* Mo1 O8 Si1 Ta2 [P-4m2, no. 115]: DFT (PBE) (remark: doubtful) D(E) averaged from about 0.4 eV below to about 0.4 eV above E_F 0.421 states/eV per atom, degree of spin polarisation around E_F 15.92 %
* Hf2ZrS6 (hafnium zirconium sulfide), nanosheet, biaxial strain ε_∥ = +1%: rev-vdW-DF2 hole eff. mass (directional harmonic avg.) 0.260 m_e
* Mo2 O7 S1 V1 W1 [Cm, no. 8]: PBE+D3(BJ) (remark: doubtful) D(E) averaged from about 0.4 eV below to about 0.4 eV above E_F 0.199 states/eV per atom
* Ge3 Si1 [P-6m2, no. 187], +1% [0001] uniaxial strain: GFN1-xTB (tight binding) lowest optical-branch frequency at the BZ center (negative for an imaginary mode) 44.40 cm-1